Computed values

revPBE gives the MoSi2-type Hf₂Cu (110) surface (I4/mmm, #139) (11.0 Å thin film) (remark: doubtful: it includes the strain energy of another functional's geometry) a surface energy of 1.80 J/m².
DFT-PBE predicts that the IrPdSi₂ (100) surface (Pmn2₁, #31) (8.7 Å thin film) has a density of states within about 0.2 eV of the Fermi level of 0.413 states/eV per atom.
DFT-PBEsol predicts that InGaPSb (Cm, #8) has a mean distance from Sb to its 4 nearest neighbours of 2.711 Å.
DFT-PBEsol predicts that a neutral As-on-Ga antisite (site 5 of 5) in Ga7AlAs8 (Pm) (32-atom cell, from the pure elements) has a defect formation energy of 1.94 eV.
DFT-PBEsol gives a neutral O interstitial in AlNbO4 (Pbcn) (48-atom cell, from the pure elements) a defect formation energy of 2.34 eV.
MACE-MPA-0 (machine-learned potential) predicts that ZrTa2C3 (I4/mmm) has a volume of 11.7 Å³ per atom.
DFT-PBE gives tetragonal TlInTe₂ an energy of formation of -0.37 eV per atom.
DFT-PBE predicts that the (11-20) surface of In2PAs (R-3m) (7.8 Å film) has a theoretical band gap of 0.00 eV.
DFT (LDA) predicts that wurtzite SiGe (P63mc) has a theoretical band gap of 0.35 eV. Experiment gives Si0.5Ge0.5 (alloy, amorphous) an optical gap of 1.43 eV (film, hydrogenated a-Si,Ge:H, about 50 at.% Ge, magnetron sputtered, Tauc plot).
DFT-PBEsol predicts that Nb₆CdIn (Pm3̄, #200) has an energy of formation of 0.08 eV per atom.
PBE+D3(BJ) predicts that AuSn2Sb2 (Aea2) has a theoretical band gap of 0.00 eV.
rev-vdW-DF2 predicts that a freestanding sheet of 1T-PtSe₂ (thickness 1 layer) has an ionization potential of 5.79 eV.
r2SCAN+D3(BJ) predicts that a freestanding sheet of CdI2-type MgBr₂ (3L) has an electron affinity of 2.23 eV.
PET-OMat-S (machine-learned potential) predicts that W₃Ge₂Si₄ (Fmm2, #42) has a volume of 14.2 Å³ per atom.
PBE+D3(BJ) gives a freestanding sheet of Ga₂SeS (P3m1, #156) (3L) a theoretical band gap of 1.36 eV.
PBE+D3 predicts that the BaSi₂ (112̄0) surface (P6/mmm, #191) (6.2 Å thin film) (remark: doubtful: it includes the strain energy of another functional's geometry) has a surface energy of 0.56 J/m².
revPBE gives the (111) surface of W (Im-3m) (4.6 Å film) a theoretical band gap of 0.00 eV. Experimentally, bulk W (Im-3m) has a band gap of 0 eV (a metal, no gap).
MACE-MPA-0+D3(BJ) (machine-learned potential) predicts that MgZn₅O₆ (R3, #146) has an energy of formation of -1.79 eV per atom.
PET-MAD-S 1.6 (machine-learned potential) gives neutral V_Ge (site 1 of 3) in SnGe₃Se₂Te₂ (Pm, #6) (32-atom simulation cell, with respect to the elemental phases) a defect formation energy of 0.23 eV.
DFT (LDA) predicts that neutral Fᵢ in ferroelectric LiNbO₃ (supercell size: 40 atoms) has a largest shift of a host atom of 0.805 Å.
DFT-PBE gives a neutral Bi interstitial in Al5Sb4Bi (I-4m2) (50-atom cell, from the pure elements) a defect formation energy of 2.97 eV.
DFT-PBEsol gives the Si₂CGe (112̄0) surface (R3m, #160) (6.8 Å thin film) a work function of 4.61 eV.
SevenNet-l3i5 (machine-learned potential) predicts that Pt_Pd in δ-Pd₂Al₃ (substitution level 1/12) has a substitution energy of -0.64 eV.
PBE+D3(BJ) gives a freestanding sheet of MgPbO₂ (P4mm, #99) (thickness 1 layer) a cleavage energy of 0.32 J/m².
SCAN predicts that AuSb2 (Pa-3) has a density of states within about 0.4 eV of the Fermi level of 0.403 states/eV per atom.
PET-OMAD-S (machine-learned potential) gives the (110) surface of RuGe (Pm-3m) (6.4 Å film) a surface energy of 1.37 J/m².
DFT-HSE06 predicts that Ga4Al4P5As3 (P1) has a theoretical widest gap near the Fermi level of 2.097 eV and a theoretical gap between filled and empty levels of 2.097 eV.
DFT-PBE gives a (111)-oriented film of Mo (approx. thickness 10 Å, Nb instead of the outermost Mo) a theoretical band gap of 0.00 eV.
PW91 predicts that the (11-20) surface of WC-type ZrS (P-6m2) (3.5 Å film) (remark: doubtful: it includes the strain energy of another functional's geometry) has a surface energy of 1.43 J/m².
DFT (LDA) predicts that In₃GaTe₂Se₂ (Cm, #8) has a bulk modulus of 27 GPa.
DFT-PBE predicts that the In₂AlPAs₂ (010) surface (Cm, #8) (4.2 Å thin film) has an electron affinity of 3.57 eV.
r2SCAN+SOC gives PdNiGaAs (Pmn21) a density of states within about 0.4 eV of the Fermi level of 0.334 states/eV per atom.